First-principles data

formula  space group  system  theory  remark  result
potassium (K)  Fm-3m  -  PBE  doubtful  lattice constant a 6.658 Å; average nearest-neighbor distance 4.708 Å; average bond length from K to its 12 closest atoms 4.708 Å
L1₁-ordered CuPt  -  neutral point defect v_{Cu}, 32-atom supercell, Cu-rich conditions  PBE  doubtful: it includes the strain energy of another functional's geometry  energy of formation 1.22 eV